* reaction Ru(cod)* → Ru(cyclo[CCH2CH2CHCHCH2CH2CH])* + H* on Ru(0001), cod: 1,5-cyclooctadiene: RPBE//rev-vdW-DF2 reaction barrier measured from the adsorbed reactant 0.35 eV
* layered hexagonal GaN alloyed with La (8.33% of the cation sublattice), flat layers imposed, Ga44La4N48 SQS supercell, one configuration, coherent with wurtzite (0001) at +1% biaxial strain: r2SCAN+rVV10 (remark: not checked against measurements) energy relative to the wurtzite film 470.6 meV per formula unit
* LiLaBi2 (space group P4/nmm), r²SCAN geometry: DFT (r2SCAN) (remark: without dispersion, so weakly bound layers or chains may lie too far apart) areal ballistic conductance for transport normal to the (001) plane 0.0898 ×10¹⁵ S/m², areal ballistic conductance for transport normal to the (100) plane 0.352 ×10¹⁵ S/m², areal ballistic conductance for transport normal to the (110) plane 0.309 ×10¹⁵ S/m², areal ballistic conductance for transport normal to the (101) plane 0.329 ×10¹⁵ S/m², areal ballistic conductance for transport normal to the (111) plane 0.299 ×10¹⁵ S/m²
* Si(100)-p(2×2) (clean, buckled dimers), reacted SF4 (split into FS (on Si) and 3 × F (on Si)), adsorption density 0.85 nm⁻²: r2SCAN on r2SCAN+rVV10 geometries (remark: other products may be lower) change in vacuum level on adsorption (after minus before) 0.73 eV
* gas-phase dissociation Mo(NtBu)H⁺ → Mo(NtBu)⁺ + H: ωB97M-V//ωB97X-D3(BJ) (remark: not checked against measurements) reaction energy for dissociation at 0 K 2.49 eV
* NH2NH adsorbed on Mo(110) precovered with 5.3 Br per nm², 1.12 nm² cell: r2SCAN+rVV10//rev-vdW-DF2 (remark: the same calculation in rev-vdW-DF2 missed its lab check on clean surfaces; the layer rearranges into a higher form than its reference, and a lower one may exist) formation energy with NH3(g) and H2(g) as reference states 0.20 eV, E_ads − E_ads(clean surface), positive if weaker 0.55 eV
* amorphous HfO2 with 6.7 OH per 100 Å² of surface, reaction Hf(NMe2)4 → HfC8H24N4(H)* (in which the surface's O-H bond parts, with what it took from the surface in brackets; Hf(NMe2)4 = tetrakis(dimethylamido)hafnium) at a full inhibitor layer of 2,2,6,6-tetramethyl-3,5-heptanedione (enol) (bound by Hthd + OH* → C11H19O2* + H2O; 1.7 per nm²), supercell area of 1.19 nm²: ωB97M-V//r2SCAN+rVV10 (remark: not checked against measurements; one patch of a glass that a learned potential made) ΔE‡ relative to the separated reactants 0.83 eV, activation barrier relative to the adsorbed state 1.58 eV, ΔE_TS, inhibited minus uninhibited surface, each at its best site 3.47 eV, ΔE, separated reactants → adsorbed products -0.72 eV
* gas-phase reaction Rh(MeCp)(C2H4)2 → Rh(MeCp)(C2H4) + C2H4: PBE0-D3(BJ) (remark: not checked against measurements) enthalpy of bond dissociation at 298 K 168.9 kJ/mol, ΔrS(298 K, 1 bar) 166 J/(mol K)
* gaseous CH3CHCH2CH2P(O)(OH)2: ωB97M-V//ωB97X-D3(BJ) (remark: not checked against measurements) adiabatic IE with rearrangement upon ionization 5.52 eV
* gas-phase SiH3 elimination from Rh(SiH3)(CO)3⁻ yielding Rh(CO)3⁻: ωB97M-V//ωB97X-D3(BJ) (remark: not checked against measurements) reaction energy for dissociation at 0 K 2.23 eV
* loss of F⁺ from gas-phase BrF2⁺ leaving neutral BrF: ωB97M-V//ωB97X-D3(BJ) (remark: not checked against measurements) reaction energy for dissociation at 0 K 8.21 eV
* amorphous Si46N32C26H28 (SiCN:H, [H] = 21 at.%), reaction Si-N + HF → Si-F + H-N of one molecule with one Si-N bond, at the bond with the lowest-energy activated complex found: rev-vdW-DF2 on r2SCAN+rVV10 geometries (remark: barely checked against measurements; the glass is a bond-switching model; this glass's gap and easiest reactions may be those of defects; probably about 0.2 eV too low, to judge by coupled cluster on molecules) barrier height from the molecule's lowest-energy configuration adjacent to the bond 0.23 eV
* selenium impurity at the CSL Σ5 (210)[001] symmetric tilt boundary in fcc copper, areal solute density 1/0.86 nm⁻²: DFT (PBEsol) (remark: only its sign in r2SCAN was checked against measurements) effect of solute on work of separation, per solute atom, Rice-Wang (positive = cohesion-enhancing, negative = embrittling), without solute rearrangement to other surface sites -1.38 eV
* alpha-platinum dibismuthide, r2SCAN-optimized geometry with lattice parameters a < b < c: LAK (remark: without dispersion, so weakly bound layers or chains may lie too far apart) areal ballistic conductance for transport normal to the (111) plane 0.166 ×10¹⁵ S/m²
* reaction CH3C(O)OOH + SiH3F → CH3COOH + SiH2F(OH) in aqueous solution, undissociated solutes at 1 mol L⁻¹ in pure water, no explicit solvent molecules: ωB97M-V/SMD//B3LYP-D4 (remark: checked against only a few measurements) Δ_rG(25 °C) -446.5 kJ/mol, reaction energy (electronic, no ZPE or thermal corrections) -455.3 kJ/mol
* BF3* → BF2* + F* on Rh(211): harmonic transition-state theory on rev-vdW-DF2 (remark: this method missed its lab check on barriers) log10 k_fwd (s⁻¹) at 200 °C 4.9, log10 k_fwd (s⁻¹) at 300 °C 6.0, log10 k_fwd (s⁻¹) at 400 °C 6.8, log10 k_b (s⁻¹ per site, unit coverages) at 300 °C 8.9, common logarithm of the reaction probability per molecule striking the surface from the gas at 300 °C -6.6
* gas-phase reaction Se(iBu)2 → SeH(iBu) + Me2C=CH2: CCSD(T)//PBE0-D3(BJ) (remark: not checked against measurements) enthalpy change of the reaction at 298 K 76.2 kJ/mol
* the reaction Si2H6* → SiH3SiH2* + H* on Ir(111) precovered with 3.1 acac per nm², 1.61 nm² cell, acac: acetylacetonate: rev-vdW-DF2 (remark: this method missed its lab check on clean surfaces' barriers; the layer has a lower arrangement that the search missed; the barrier may be too high, as the path starts above the reactants' lowest state; the layer rearranges into a higher form than its reference, and a lower one may exist; the search may have missed a lower arrangement of the layer; the saddle is mainly another motion than the bond's breaking) TS energy vs. gas-phase reactant 0.28 eV
* α-Al2O3 (space group R-3c), vacancy of Al, net spin 2 μB at charge +1 and 3 μB at charge 0, in a metastable form at charge +1: hybrid DFT (HSE06) (remark: may be a broken-symmetry spin state; the spin is unsure; such barriers missed their lab check, and real ones can be far lower) hole capture barrier E_b (classical, CCD, initial charge state q = 0) 0.01 eV, Marcus barrier for valence-band hole capture by the 0 charge state 0.00 eV
* amorphous In-Ga-Zn oxide (In:Ga:Zn = 5:1:6), Zn atom (neighbours O at 1.98, 2.07, 2.08 and 2.15 Å; H at 1.75 Å; nearest metal In at 2.97 Å; 1.75 Å from the defect) at an O vacancy holding two H (charge 0; as two H on metals; the missing O was bonded to 2 In and 1 Ga; nearest metals Ga at 1.8 Å, In at 2.1 Å, Zn at 3.0 Å, In at 3.2 Å and Zn at 3.4 Å): r2SCAN ΔSCF (remark: not checked against measurements; a learned potential made the glass; includes a lasting rearrangement of the glass) Zn 2p XPS binding energy shift vs. the mean over Zn atoms in the defect-free film -0.04 eV
* amorphous InGaZnO_x (In/Ga/Zn molar ratio 2/1/3), O atom (bonded to 1 In, 1 Ga and 2 Zn; 2.72 Å from the defect) at interstitial H (charge -1; as a hydroxyl; nearest metals Zn at 2.4 Å, Zn at 2.5 Å, In at 2.6 Å, In at 2.6 Å and In at 2.7 Å): LAK on r2SCAN geometries (remark: such values missed their lab check; a learned potential made the glass; metals trap two of the electrons, and in HSE06 such forms are almost never as stable as charge +1; includes a lasting rearrangement of the glass) NQCC C_Q for ¹⁷O 3.50 MHz
* a-InGaZnO4 (cooling rate 3 K/ps), O atom (neighbours Ga at 1.87 Å (which has 4 O), Zn at 1.89 Å (4 O), Zn at 1.94 Å (4 O); 2.39 Å from the defect) at interstitial H (charge 0; as H on metal; nearest metals Zn at 1.8 Å, Ga at 2.2 Å, Zn at 2.4 Å, Zn at 2.6 Å and Ga at 2.7 Å): DFT (r2SCAN) (remark: a learned potential made the glass; this form is never the stable one in HSE06) site-projected s spin magnetisation (PAW sphere) 0.004 electrons, n_p↑ − n_p↓ within the atomic PAW sphere 0.124 electrons
* CH3NC(CH3)NCH2 adsorbed on Al/Co-terminated CoAl(110): RPBE//rev-vdW-DF2 (remark: the same calculation in rev-vdW-DF2 missed its lab check on binding energies) free energy of adsorption with harmonic vibrational contributions at 200 °C and 10 Pa 0.39 eV, free energy of adsorption with harmonic vibrational contributions at 300 °C and 10 Pa 0.72 eV, free energy of adsorption with harmonic vibrational contributions at 400 °C and 10 Pa 1.05 eV
* substitutional chlorine impurity (Cl_O) in an amorphous oxide of In and Ga in the atomic ratio 1:5, at an O site with original Ga–O bond lengths of 1.84, 1.84 and 1.92 Å: HSE06 (relaxed in HSE06) (remark: a learned potential made the glass; not checked against measurements; one site in one model; includes a lasting rearrangement of the glass) trap depth E_c − E_t (+1/−1) 0.09 eV
* O-deficient, Mg-doped monoclinic ZrO2 (P21/c), 3.12% of cation sites holding Mg and 1.56% of O sites empty for charge neutrality, zero stress, one Zr31MgO63 special quasirandom structure (SQS): DFT (PBEsol) (remark: not checked against measurements) mean optical dielectric constant 5.21
* bare Co(0001), reaction [C2H3O2]* + MoCl5 → Cl* + [C2H3O2]MoCl4* at a full inhibitor layer of acetic acid (bound by AcOH → C2H3O2* + ½ H2; 6.8 per nm²), less one molecule per cell,, 1.47 nm² cell, gas at 10 Pa: transition-state theory on optB88-vdW//r2SCAN+rVV10 (remark: not checked against measurements; from a constrained structure, not a true saddle; the adsorbed precursor is ionized, so this holds only at about one per cell; the rate leaves out the wait in a deeper state, so may be far too fast; the top may be a constrained point on the way into the layer; with estimated vibrations) log10[k(400 °C)/s⁻¹] for the adsorbed precursor state reacting 10.4
* interstitial O2 in an amorphous In–Ga–Zn oxide with atomic ratio In:Ga:Zn = 1:3:2, charge -1, as a superoxide ion, with O bonded to Ga at 2.10 Å, and O bonded to no metal: DFT (r2SCAN) (remark: a learned potential made the glass) d(O–O) 1.336 angstrom, maximum harmonic wavenumber ν̃_max of the defect atoms, host held fixed 1137 1/cm, avg. Bader charge per atom of that O -0.42 e
* amorphous HfO2 film on amorphous SiO2, Si atom (bonded to 3 O at 1.65 to 1.68 Å; 1.6 Å from the defect's centre; 3.3 Å into the amorphous SiO2 from the interface) at an O vacancy (charge -1; spin moment 1 μB; 3.1 Å into the amorphous SiO2 from the interface) in a stack: HSE06 ΔSCF (remark: atoms' shifts narrowly missed their lab check; one small model of the interface; the mean of any spin-split line; the frozen core made Si's shifts 12% too large in test molecules) change in the same atom's Si 2p binding energy on introducing the defect -2.53 eV
* CoBe12 (space group I4/mmm), r2SCAN structure: LAK areal ballistic conductance for transport normal to the (001) plane 0.370 ×10¹⁵ S/m², areal ballistic conductance for transport normal to the (100) plane 0.357 ×10¹⁵ S/m², areal ballistic conductance for transport normal to the (110) plane 0.350 ×10¹⁵ S/m², areal ballistic conductance for transport normal to the (101) plane 0.383 ×10¹⁵ S/m², areal ballistic conductance for transport normal to the (111) plane 0.387 ×10¹⁵ S/m²
* clean Ge(001)-2×1, strained by +1.5% in its plane, reaction SiH2Cl2(g) → SiHCl2* + H* (dissociative adsorption) at the two atoms of one dimer (bare Ge and bare Ge), 2.64 nm² cell: r2SCAN+rVV10 (remark: not checked against measurements) energy of adsorption before reaction, with negative values for bound states -0.43 eV, reaction energy relative to the separated reactants -1.69 eV
* gas-phase electron-impact dissociative ionization CFCl3 + e⁻ → Cl⁺ + CFCl2 + 2e⁻: PBE0-D3(BJ)//ωB97X-D3(BJ) thermochemical reaction threshold ΔE(0 K) 16.06 eV
* shorted metal-ferroelectric-metal structure of Pca2_1 Hf0.5Zr0.5O2(001) with W-terminated WN(0001) as top and bottom electrodes, ferroelectric: ordered alloy, 8 cation layers, single domain, electrodes: NiAs-type WN strained to the ferroelectric, interfaces: abrupt, polarization reference: cubic fluorite: r2SCAN+rVV10 (remark: not checked against measurements; the electrode is strained by up to 7.2%) internal electric field along the film normal (positive along the polarization) -0.3 MV/cm